Simulation summary

## LiNaC<sub>2</sub> (Imm2)
r2SCAN+D3(BJ) results
mean electronic relative permittivity: 2.711
long-wavelength refractive index (mean over directions): 1.646

## Be<sub>4</sub>TeSe<sub>3</sub> (P-43m)
PBE+D3(BJ) results
mean electronic relative permittivity: 6.471
long-wavelength refractive index (mean over directions): 2.544
birefringence (extraordinary less ordinary index): 0.000

## ZrHf<sub>3</sub>O<sub>8</sub> (I-42m)
DFT (PBE) results
mean electronic relative permittivity: 5.140

## TiGe<sub>3</sub>O<sub>8</sub> (P3m1)
DFT (PBEsol) results
mean electronic relative permittivity: 2.520
long-wavelength refractive index (mean over directions): 1.587
birefringence (extraordinary less ordinary index): 0.000

## Na<sub>2</sub>BrCl (P4/mmm)
DFT (PBEsol) results
mean electronic relative permittivity: 2.747
long-wavelength refractive index (mean over directions): 1.657
birefringence (extraordinary less ordinary index): -0.003

## MgCa<sub>3</sub>F<sub>8</sub> (Pm-3m)
DFT (PBEsol) results
mean electronic relative permittivity: 2.296
long-wavelength refractive index (mean over directions): 1.515
birefringence (extraordinary less ordinary index): 0.000

## Al<sub>4</sub>As<sub>3</sub>P (P-43m)
DFT-LDA results
remark: doubtful
mean electronic relative permittivity: 9.226
long-wavelength refractive index (mean over directions): 3.037

## Ti<sub>2</sub>ZrHfO<sub>8</sub> (I-4)
DFT (PBEsol) results
mean electronic relative permittivity: 5.977
long-wavelength refractive index (mean over directions): 2.445
birefringence (extraordinary less ordinary index): -0.195

## CsCl (Pm-3m)
DFT-LDA results
mean electronic relative permittivity: 3.155
long-wavelength refractive index (mean over directions): 1.776
birefringence (extraordinary less ordinary index): 0.000
expt.: electronic permittivity 2.62 (square of refractive index), refractive index 1.64 (at 589.3 nm)

## SSb2SeTe (R3m)
PBE+D3(BJ) results
remark: doubtful
mean electronic relative permittivity: 32.43
long-wavelength refractive index (mean over directions): 5.695

## B<sub>3</sub>P<sub>2</sub>N (Cmc2<sub>1</sub>)
DFT (PBEsol) results
mean electronic relative permittivity: 8.654
long-wavelength refractive index (mean over directions): 2.942

## Y<sub>3</sub>Na<sub>3</sub>Se<sub>2</sub>S<sub>4</sub> (P-1)
r2SCAN meta-GGA results
mean electronic relative permittivity: 4.945
long-wavelength refractive index (mean over directions): 2.224

## Pt<sub>2</sub>PdCs<sub>2</sub>S<sub>4</sub> (C2/m)
DFT (PBEsol) results
remark: doubtful
mean electronic relative permittivity: 6.399
long-wavelength refractive index (mean over directions): 2.530

## BaC<sub>2</sub>N<sub>2</sub>S<sub>2</sub> (C2/c)
DFT (PBEsol) results
mean electronic relative permittivity: 3.464
long-wavelength refractive index (mean over directions): 1.861

## Sn<sub>2</sub>CdCl<sub>6</sub> (P-31m)
DFT (PBEsol) results
remark: doubtful
mean electronic relative permittivity: 4.907
long-wavelength refractive index (mean over directions): 2.215

## RbNa3H4 (Pm-3m)
DFT (PBE) results
mean electronic relative permittivity: 3.155
long-wavelength refractive index (mean over directions): 1.776
birefringence (extraordinary less ordinary index): 0.000